Simulation summary

Task: estimate the r2SCAN result for substitutional Al neighboring substitutional S in cubic diamond (carbon) (energetically preferred configuration in each charge state).
Answer: relaxation volume (charge -1, Fermi level at the valence band top) 19.3 Å³, relaxation volume (charge -1, Fermi level at the conduction band bottom) 18.5 Å³, slope of the formation energy with tensile biaxial strain in the (001) plane (charge -1, Fermi level at the valence band top, minimum over orientations) -1250 meV/%, slope of the formation energy with tensile biaxial strain in the (001) plane (charge -1, Fermi level at the valence band top, maximum over orientations) -832 meV/%, slope of the formation energy with tensile strain under uniaxial stress along [110] (charge -1, Fermi level at the valence band top, minimum over orientations) -915 meV/% and slope of the formation energy with tensile strain under uniaxial stress along [110] (charge -1, Fermi level at the valence band top, maximum over orientations) -319 meV/%

Q: What does HSE06 give for Mg on Si's site next to interstitial C in 4H-SiC [P63mc] (in its lowest form at each charge) (remark: not checked against measurements)?
A: The relaxation volume (charge -1, Fermi level at the valence band top) is 17.6 Å³, the relaxation volume (charge -1, Fermi level at the conduction band bottom) is 17.3 Å³, the slope of the formation energy with tensile biaxial strain in the (001) plane (charge -1, Fermi level at the valence band top) is -490 meV/%, the slope of the formation energy with tensile strain under uniaxial stress along [100] (charge -1, Fermi level at the valence band top, minimum over orientations) is -336 meV/% and the slope of the formation energy with tensile strain under uniaxial stress along [100] (charge -1, Fermi level at the valence band top, maximum over orientations) is -123 meV/%.

Q: What does r2SCAN give for Cl at a vacancy of Si near Si on Pd's site in palladium monosilicide [Pnma, no. 62]?
A: The relaxation volume (192-site supercell) is 15.0 Å³, the distance from the defect atom to the nearest Si atom is 2.23 Å and the Bader charge of the Cl defect atom is -0.67 e.

Q: What does PBEsol give for Ni in an interstitial position in α-quartz germania (at the global minimum of its migration energy profile) (remark: a rival form or path lies close; not checked against measurements)?
A: The relaxation volume (charge +2, Fermi level at the valence band top) is 4.5 Å³ and the relaxation volume (charge +2, Fermi level at the conduction band bottom) is 14.4 Å³.

Task: estimate the r2SCAN result for S incorporated on the O sublattice neighboring a vacant O site in wurtzite beryllium oxide (at the global minimum of its migration energy profile) (remark: a rival form or path lies close; not checked against measurements).
Answer: relaxation volume (charge +2, Fermi level at the valence band top) 17.6 Å³ and relaxation volume (charge +2, Fermi level at the conduction band bottom) 33.4 Å³

Q: What does PBEsol give for Ge in an interstitial position in boron nitride [F4̄3m, no. 216] (at the global minimum of its migration energy profile) (remark: not checked against measurements)?
A: The relaxation volume (charge 0) is 21.0 Å³.

Q: What does HSE06 give for Ca incorporated on the La sublattice neighboring a vacant O site in rhombohedral LAO (energetically preferred configuration in each charge state) (remark: rough, as the host's stress is far from linear; not checked against measurements)?
A: The relaxation volume (charge 0) is -2.9 Å³.

Q: What does DD-r2SCAN give for S on O's site next to interstitial H in α-quartz SiO2 [P3221] (in its lowest form at each charge) (remark: not checked against measurements)?
A: The relaxation volume (charge +1, Fermi level at the valence band top) is 18.5 Å³, the relaxation volume (charge +1, Fermi level at the conduction band bottom) is 39.2 Å³, the slope of the formation energy with tensile biaxial strain in the (001) plane (charge +1, Fermi level at the valence band top) is -73 meV/%, the slope of the formation energy with tensile strain under uniaxial stress along [100] (charge +1, Fermi level at the valence band top, minimum over orientations) is -60 meV/% and the slope of the formation energy with tensile strain under uniaxial stress along [100] (charge +1, Fermi level at the valence band top, maximum over orientations) is -11 meV/%.

Q: What does r2SCAN give for O in an interstitial position neighboring a vacant Al site in TiAl₂ [Cmmm, no. 65] (V_Al at Wyckoff 2d, cell setting with a < b)?
A: The relaxation volume (216-site supercell) is -0.7 Å³, the distance from the defect atom to the nearest Al atom is 1.97 Å, the distance from the O defect atom to the center of the vacant site is 1.57 Å and the Bader charge of the O defect atom is -1.65 e.

Task: estimate the r2SCAN result for C incorporated on the Si sublattice neighboring C incorporated on the Si sublattice in beta-silicon nitride (energetically preferred configuration in each charge state) (remark: not checked against measurements).
Answer: relaxation volume (charge +1, Fermi level at the valence band top) -15.1 Å³ and relaxation volume (charge +1, Fermi level at the conduction band bottom) -12.8 Å³

Q: What does DD-r2SCAN give for O on N's site next to Zr on Al's site in wurtzite AlN [P63mc] (in its lowest form at each charge) (remark: not checked against measurements)?
A: The relaxation volume (charge -1, Fermi level at the valence band top) is 13.5 Å³, the relaxation volume (charge -1, Fermi level at the conduction band bottom) is 6.5 Å³, the slope of the formation energy with tensile biaxial strain in the (001) plane (charge -1, Fermi level at the valence band top) is -381 meV/%, the slope of the formation energy with tensile strain under uniaxial stress along [100] (charge -1, Fermi level at the valence band top, minimum over orientations) is -140 meV/% and the slope of the formation energy with tensile strain under uniaxial stress along [100] (charge -1, Fermi level at the valence band top, maximum over orientations) is -133 meV/%.

Task: estimate the r2SCAN result for Mg on Cu's site next to a vacancy of Cu in Cu2O [Pn-3m] (in its lowest form at each charge) (remark: not checked against measurements).
Answer: relaxation volume (charge 0) -19.8 Å³, slope of the formation energy with tensile biaxial strain in the (001) plane (charge 0, minimum over orientations) 9 meV/%, slope of the formation energy with tensile biaxial strain in the (001) plane (charge 0, maximum over orientations) 101 meV/%, slope of the formation energy with tensile strain under uniaxial stress along [110] (charge 0, minimum over orientations) -14 meV/% and slope of the formation energy with tensile strain under uniaxial stress along [110] (charge 0, maximum over orientations) 55 meV/%

Q: What does r2SCAN give for Al incorporated on the Si sublattice neighboring F incorporated on the O sublattice in sinoite (disilicon dinitride oxide) (energetically preferred configuration in each charge state) (remark: the pair may not be bound; not checked against measurements)?
A: The relaxation volume (charge -2, Fermi level at the valence band top) is 9.2 Å³, the relaxation volume (charge -2, Fermi level at the conduction band bottom) is -12.1 Å³, the slope of the formation energy with tensile biaxial strain in the (001) plane (charge -2, Fermi level at the valence band top) is -95 meV/% and the slope of the formation energy with tensile strain under uniaxial stress along [100] (charge -2, Fermi level at the valence band top) is -31 meV/%.

Q: What does r2SCAN give for Hf on Al's site next to Zn on Al's site in alpha-Al2O3 [R-3c] (in its lowest form at each charge) (remark: not checked against measurements)?
A: The relaxation volume (charge -1, Fermi level at the valence band top) is 17.2 Å³ and the relaxation volume (charge -1, Fermi level at the conduction band bottom) is 9.2 Å³.

Task: estimate the HSE06 result for Cd on Ga's site next to interstitial Ga in wurtzite GaN [P63mc] (in its lowest form at each charge) (remark: not checked against measurements).
Answer: relaxation volume (charge 0) 25.7 Å³, slope of the formation energy with tensile biaxial strain in the (001) plane (charge 0) -269 meV/%, slope of the formation energy with tensile strain under uniaxial stress along [100] (charge 0, minimum over orientations) -127 meV/% and slope of the formation energy with tensile strain under uniaxial stress along [100] (charge 0, maximum over orientations) -74 meV/%

Q: What does DD-r2SCAN give for P incorporated on the Si sublattice neighboring a vacant Hf site in zircon-type hafnium silicate (energetically preferred configuration in each charge state) (remark: not checked against measurements)?
A: The relaxation volume (charge -3, Fermi level at the valence band top) is 7.7 Å³, the relaxation volume (charge -3, Fermi level at the conduction band bottom) is -3.9 Å³, the slope of the formation energy with tensile biaxial strain in the (001) plane (charge -3, Fermi level at the valence band top) is -144 meV/%, the slope of the formation energy with tensile strain under uniaxial stress along [100] (charge -3, Fermi level at the valence band top, minimum over orientations) is -92 meV/% and the slope of the formation energy with tensile strain under uniaxial stress along [100] (charge -3, Fermi level at the valence band top, maximum over orientations) is -44 meV/%.

Q: What does r2SCAN give for F in an interstitial position in osmium [P6₃/mmc, no. 194] (lowest-energy site, F coordinated by 4 Os) (remark: rough, from a coarse k-mesh)?
A: The relaxation volume is 13.2 Å³.

Task: estimate the HSE06 result for Te incorporated on the As sublattice neighboring H in an interstitial position in gallium arsenide (energetically preferred configuration in each charge state).
Answer: relaxation volume (charge 0) 15.1 Å³, slope of the formation energy with tensile biaxial strain in the (001) plane (charge 0) -78 meV/%, slope of the formation energy with tensile strain under uniaxial stress along [110] (charge 0, minimum over orientations) -40 meV/% and slope of the formation energy with tensile strain under uniaxial stress along [110] (charge 0, maximum over orientations) -37 meV/%

Task: estimate the HSE06 result for vanadium incorporated on the Al sublattice in aluminum arsenide (energetically preferred configuration in each charge state) (remark: not checked against measurements).
Answer: relaxation volume (charge -1, Fermi level at the valence band top) 6.1 Å³, relaxation volume (charge -1, Fermi level at the conduction band bottom) 9.5 Å³, slope of the formation energy with tensile biaxial strain in the (001) plane (charge -1, Fermi level at the valence band top) -30 meV/%, slope of the formation energy with tensile strain under uniaxial stress along [110] (charge -1, Fermi level at the valence band top, minimum over orientations) -25 meV/% and slope of the formation energy with tensile strain under uniaxial stress along [110] (charge -1, Fermi level at the valence band top, maximum over orientations) -4 meV/%

Task: estimate the r2SCAN result for Al on Si's site next to a vacancy of O in ZrSiO4 [I41/amd] (in its lowest form at each charge) (remark: not checked against measurements).
Answer: relaxation volume (charge +1, Fermi level at the valence band top) 3.3 Å³, relaxation volume (charge +1, Fermi level at the conduction band bottom) 7.7 Å³, slope of the formation energy with tensile biaxial strain in the (001) plane (charge +1, Fermi level at the valence band top) -46 meV/%, slope of the formation energy with tensile strain under uniaxial stress along [100] (charge +1, Fermi level at the valence band top, minimum over orientations) -89 meV/% and slope of the formation energy with tensile strain under uniaxial stress along [100] (charge +1, Fermi level at the valence band top, maximum over orientations) 45 meV/%

Q: What does r2SCAN give for Ar trapped at a vacancy of Al in OsAl [Pm-3m] (Ar next to 7 Al and 4 Os, one Os atom moved from its own site to a site of Al) (remark: rough, from a coarse k-mesh)?
A: The relaxation volume is 12.5 Å³.

Task: estimate the DD-r2SCAN result for Ge on Zn's site in zinc-blende ZnSe [F-43m] (in its lowest form at each charge) (remark: not checked against measurements).
Answer: relaxation volume (charge +2, Fermi level at the valence band top) 11.5 Å³, relaxation volume (charge +2, Fermi level at the conduction band bottom) 33.9 Å³, slope of the formation energy with tensile biaxial strain in the (001) plane (charge +2, Fermi level at the valence band top) -40 meV/% and slope of the formation energy with tensile strain under uniaxial stress along [110] (charge +2, Fermi level at the valence band top) -20 meV/%

Q: What does DD-r2SCAN give for Nb incorporated on the Si sublattice in zincblende Si₀.₅Ge₀.₅ (atomically ordered alloy, global-minimum geometry for each charge state q) (remark: not checked against measurements)?
A: The relaxation volume (charge 0) is 11.0 Å³, the slope of the formation energy with tensile biaxial strain in the (001) plane (charge 0, minimum over orientations) is -92 meV/%, the slope of the formation energy with tensile biaxial strain in the (001) plane (charge 0, maximum over orientations) is -47 meV/%, the slope of the formation energy with tensile strain under uniaxial stress along [110] (charge 0, minimum over orientations) is -45 meV/% and the slope of the formation energy with tensile strain under uniaxial stress along [110] (charge 0, maximum over orientations) is -23 meV/%.

Task: estimate the DD-r2SCAN result for Ge on Ga's site next to Mg on Ga's site in beta-Ga2O3 [C2/m] (in its lowest form at each charge) (remark: not checked against measurements).
Answer: relaxation volume (charge 0) 1.7 Å³, slope of the formation energy with tensile biaxial strain in the (001) plane (charge 0) -37 meV/% and slope of the formation energy with tensile strain under uniaxial stress along [100] (charge 0) -18 meV/%

Q: What does DD-r2SCAN give for substitutional Sb neighboring substitutional Se in silicon (energetically preferred configuration in each charge state) (remark: the pair may not be bound)?
A: The relaxation volume (charge +2, Fermi level at the valence band top) is 18.3 Å³, the relaxation volume (charge +2, Fermi level at the conduction band bottom) is 12.9 Å³, the slope of the formation energy with tensile biaxial strain in the (001) plane (charge +2, Fermi level at the valence band top) is -143 meV/%, the slope of the formation energy with tensile strain under uniaxial stress along [110] (charge +2, Fermi level at the valence band top, minimum over orientations) is -93 meV/% and the slope of the formation energy with tensile strain under uniaxial stress along [110] (charge +2, Fermi level at the valence band top, maximum over orientations) is -41 meV/%.

Q: What does r2SCAN give for He trapped at a vacancy of Si in RuSi [Pm-3m] (He next to 8 Ru and 6 Si) (remark: rough, from a coarse k-mesh)?
A: The relaxation volume is -1.4 Å³.

Q: What does r2SCAN give for S in an interstitial position in cobalt monosilicide [P2₁3, no. 198] (minimum-energy S site, neighbors: 3 Co and 2 Si, with Si dislodged from host lattice sites) (remark: rough, from a coarse k-mesh)?
A: The relaxation volume is 22.5 Å³.

Task: estimate the DD-r2SCAN result for P on Te's site next to a vacancy of Te in zinc-blende CdTe [F-43m] (in its lowest form at each charge) (remark: not checked against measurements).
Answer: relaxation volume (charge +1, Fermi level at the valence band top) 9.1 Å³, relaxation volume (charge +1, Fermi level at the conduction band bottom) 22.5 Å³, slope of the formation energy with tensile biaxial strain in the (001) plane (charge +1, Fermi level at the valence band top, minimum over orientations) -21 meV/%, slope of the formation energy with tensile biaxial strain in the (001) plane (charge +1, Fermi level at the valence band top, maximum over orientations) -13 meV/%, slope of the formation energy with tensile strain under uniaxial stress along [110] (charge +1, Fermi level at the valence band top, minimum over orientations) -14 meV/% and slope of the formation energy with tensile strain under uniaxial stress along [110] (charge +1, Fermi level at the valence band top, maximum over orientations) -6 meV/%

Task: estimate the DD-r2SCAN result for Sr incorporated on the Hf sublattice neighboring Li in an interstitial position in baddeleyite-type hafnia (energetically preferred configuration in each charge state) (remark: not checked against measurements).
Answer: relaxation volume (charge -1, Fermi level at the valence band top) 17.2 Å³, relaxation volume (charge -1, Fermi level at the conduction band bottom) 15.9 Å³, slope of the formation energy with tensile biaxial strain in the (001) plane (charge -1, Fermi level at the valence band top) -335 meV/% and slope of the formation energy with tensile strain under uniaxial stress along [100] (charge -1, Fermi level at the valence band top) -171 meV/%

Q: What does DD-r2SCAN give for Pb incorporated on the Zn sublattice in zinc oxide (energetically preferred configuration in each charge state) (remark: not checked against measurements)?
A: The relaxation volume (charge 0) is 13.4 Å³, the slope of the formation energy with tensile biaxial strain in the (001) plane (charge 0) is -116 meV/% and the slope of the formation energy with tensile strain under uniaxial stress along [100] (charge 0) is -32 meV/%.

Q: What does r2SCAN give for an added In atom in CoSi2 [Fm-3m] (having taken the site of one Si, which it pushed off)?
A: The relaxation volume (192-site supercell) is 22.3 Å³, the distance from the defect atom to the nearest Co atom is 2.44 Å and the Bader charge of the In defect atom is 0.52 e.

Task: estimate the PBEsol result for Mn in an interstitial position in cubic boron arsenide (at the global minimum of its migration energy profile) (remark: not checked against measurements).
Answer: relaxation volume (charge 0) 9.3 Å³